{"formula": "CsInSn2Br6", "sg": "Pmc21", "xc": "HSE", "calculated direct band gap [eV]": 1.91}
{"formula": "iron sesquioxide", "sg": "Cm", "xc": "PBE+U", "formation energy [eV per atom]": -1.6, "measured": "Fe2O3 (R-3c): formation enthalpy -823 kJ/mol (298 K)"}
{"formula": "NaRe3O2N4", "sg": "C2/c", "case": "no spin", "xc": "r²SCAN", "formation energy [eV per atom]": -0.7}
{"formula": "AgNiOsO4", "sg": "P2/m", "xc": "r2SCAN+U", "density ρ [g/cm³]": 7.11}
{"formula": "thortveitite-type magnesium diarsenate", "xc": "GGA-PBE", "calculated direct band gap [eV]": 3.22}
{"formula": "SrLaON", "sg": "P21/c", "xc": "GGA-PBE", "volume [Å³/atom]": 18}
{"formula": "Y5Ir2", "sg": "C2/c", "xc": "r²SCAN", "net spin moment [μB per atom]": 0.0}
{"formula": "double perovskite strontium magnesium tungstate", "sg": "I4/m", "xc": "HSE", "calculated direct band gap [eV]": 4.50, "calculated energy gap including spin-orbit interaction [eV]": 4.46, "measured": "optical gap 3.6 eV (onset of absorption, approximate)"}
{"formula": "Mn11Fe8CoB19", "sg": "P1", "xc": "r²SCAN", "net spin moment [μB per atom]": 1.0}
{"formula": "TlAgSe", "sg": "Pnma", "xc": "r²SCAN", "density ρ [g/cm³]": 8.74, "signed distance to the hull of all other phases (positive above) [meV per atom]": -11, "cohesive energy [eV per atom]": 2.81, "measured": "density 8.93 g/cm³ (TiNiSi type, X-ray diffraction)"}
{"formula": "In2AlHTe3S", "sg": "Cm", "xc": "r²SCAN", "volume [Å³/atom]": 33}
{"formula": "Li2NiSi3", "sg": "R-3m", "xc": "r²SCAN", "formation energy [eV per atom]": -0.2}
{"formula": "Sc5Ge3", "sg": "P63/mcm", "xc": "r²SCAN", "density ρ [g/cm³]": 4.57, "signed distance to the hull of all other phases (positive above) [meV per atom]": -107, "cohesive energy [eV per atom]": 4.89, "DOS at the Fermi level [per eV per atom]": 0.55}
{"formula": "LiVTcO5", "sg": "P-1", "xc": "r2SCAN+U", "formation energy [eV per atom]": -2.2}
{"formula": "ordered Hf0.5Zr0.5Br2F", "sg": "P2/m", "xc": "HSE", "calculated direct band gap [eV]": 1.31}
{"formula": "U2PtC2", "sg": "I4/mmm", "xc": "GGA-PBEsol", "density ρ [g/cm³]": 15.39, "DOS at the Fermi level [per eV per atom]": 1.82}